Calculated properties

## gaseous RhI3, name: rhodium triiodide
binary-encounter-Bethe (BEB) theory on Hartree-Fock orbitals with an ωB97M-V threshold results
remark: not checked against measurements; Hartree-Fock's electronic state may differ from DFT's; a ground state's spin is unsure
peak total electron-impact ionization cross section: 19.8 Å²
electron energy at the peak of the ionization cross section: 59 eV

## gaseous Mo(OEt), name: ethoxomolybdenum
binary-encounter-Bethe (BEB) theory on Hartree-Fock orbitals with an ωB97M-V threshold results
remark: not checked against measurements; Hartree-Fock's electronic state may differ from DFT's
peak total electron-impact ionization cross section: 12.6 Å²
electron energy at the peak of the ionization cross section: 74 eV

## gaseous RuO(OH), name: hydroxooxoruthenium
binary-encounter-Bethe (BEB) theory on Hartree-Fock orbitals with an ωB97M-V threshold results
remark: not checked against measurements; Hartree-Fock's electronic state may differ from DFT's; a ground state's spin is unsure
peak total electron-impact ionization cross section: 8.11 Å²
electron energy at the peak of the ionization cross section: 92 eV

## gaseous Ge(NMe2)3, name: tris(dimethylamido)germanium
binary-encounter-Bethe (BEB) theory on Hartree-Fock orbitals with an ωB97M-V threshold results
remark: not checked against measurements
peak total electron-impact ionization cross section: 26.5 Å²
electron energy at the peak of the ionization cross section: 74 eV

## gaseous ReOF5, name: pentafluorooxorhenium
binary-encounter-Bethe (BEB) theory on Hartree-Fock orbitals with an ωB97M-V threshold results
remark: not checked against measurements; Hartree-Fock's electronic state may differ from DFT's
peak total electron-impact ionization cross section: 8.99 Å²
electron energy at the peak of the ionization cross section: 126 eV

## gaseous ScCl, name: scandium monochloride
binary-encounter-Bethe (BEB) theory on Hartree-Fock orbitals with an ωB97M-V threshold results
remark: not checked against measurements; its ionization threshold is unsure; Hartree-Fock's electronic state may differ from DFT's; a ground state's spin is unsure; spin-contaminated
peak total electron-impact ionization cross section: 7.93 Å²
electron energy at the peak of the ionization cross section: 56 eV

## gaseous SiMe2(OSiMe3), name: dimethyl(trimethylsiloxo)silicon
binary-encounter-Bethe (BEB) theory on Hartree-Fock orbitals with an ωB97M-V threshold results
remark: not checked against measurements
peak total electron-impact ionization cross section: 21.8 Å²
electron energy at the peak of the ionization cross section: 73 eV

## gaseous ZnCl2(NMe3), name: dichloro(trimethylamine)zinc
binary-encounter-Bethe (BEB) theory on Hartree-Fock orbitals with an ωB97M-V threshold results
remark: not checked against measurements
peak total electron-impact ionization cross section: 19.1 Å²
electron energy at the peak of the ionization cross section: 76 eV

## gaseous RhBr(CO)2, name: bromodicarbonylrhodium
binary-encounter-Bethe (BEB) theory on Hartree-Fock orbitals with an ωB97M-V threshold results
remark: not checked against measurements; Hartree-Fock's electronic state may differ from DFT's
peak total electron-impact ionization cross section: 13.6 Å²
electron energy at the peak of the ionization cross section: 82 eV

## gaseous Rh(OH), name: hydroxorhodium
binary-encounter-Bethe (BEB) theory on Hartree-Fock orbitals with an ωB97M-V threshold results
remark: not checked against measurements; Hartree-Fock's electronic state may differ from DFT's
peak total electron-impact ionization cross section: 8.10 Å²
electron energy at the peak of the ionization cross section: 82 eV

## gaseous NiCpH, name: (cyclopentadienyl)hydridonickel
binary-encounter-Bethe (BEB) theory on Hartree-Fock orbitals with an ωB97M-V threshold results
remark: not checked against measurements; its ionization threshold is unsure; Hartree-Fock's electronic state may differ from DFT's
peak total electron-impact ionization cross section: 13.4 Å²
electron energy at the peak of the ionization cross section: 78 eV

## gaseous SOF3, name: trifluorooxosulfur
binary-encounter-Bethe (BEB) theory on Hartree-Fock orbitals with an ωB97M-V threshold results
remark: not checked against measurements
peak total electron-impact ionization cross section: 6.26 Å²
electron energy at the peak of the ionization cross section: 118 eV

## gaseous SiCl3, name: silicon trichloride
binary-encounter-Bethe (BEB) theory on Hartree-Fock orbitals with an ωB97M-V threshold results
peak total electron-impact ionization cross section: 11.7 Å²

## gaseous Pt(CO), name: carbonylplatinum
binary-encounter-Bethe (BEB) theory on Hartree-Fock orbitals with an ωB97M-V threshold results
remark: not checked against measurements; its ionization threshold is unsure; Hartree-Fock's electronic state may differ from DFT's
peak total electron-impact ionization cross section: 9.24 Å²
electron energy at the peak of the ionization cross section: 80 eV

## gaseous MoI3, name: molybdenum triiodide
binary-encounter-Bethe (BEB) theory on Hartree-Fock orbitals with an ωB97M-V threshold results
remark: not checked against measurements; its ionization threshold is unsure; Hartree-Fock's electronic state may differ from DFT's
peak total electron-impact ionization cross section: 19.9 Å²
electron energy at the peak of the ionization cross section: 56 eV

## gaseous InMe(OH)2, name: dihydroxo(methyl)indium
binary-encounter-Bethe (BEB) theory on Hartree-Fock orbitals with an ωB97M-V threshold results
remark: not checked against measurements
peak total electron-impact ionization cross section: 10.2 Å²
electron energy at the peak of the ionization cross section: 88 eV